DFT results

Within DFT-HSE06, H(i) in rhombohedral BTO (space group R3m) (remark: a lower state may be missing; the host's gap is unsure; not checked against measurements) is found to have a charge-state transition level (+/0) referenced to the VBM of 3.54 eV and a donor ionization energy (+/0) of 0.75 eV.